Simulation summary

Al$_{3}$Ta [I4/mmm, #139], interstitial Ta, Ta-Al dumbbell on Al's site, oriented about ⟨001⟩, D022 structure
functional: RPBE + dilute-defect thermodynamics with r2SCAN vibrations
remark: not checked against measurements
log10 of the equilibrium defect site fraction (per lattice site) at 400 °C, on-stoichiometry: -45.1
base-10 logarithm of the equilibrium number of defects per lattice site at 400 °C in off-stoichiometric material with 0.2 at.% excess aluminum: -50.6
base-10 logarithm of the equilibrium number of defects per lattice site at 400 °C in off-stoichiometric material with 0.2 at.% excess tantalum: -40.9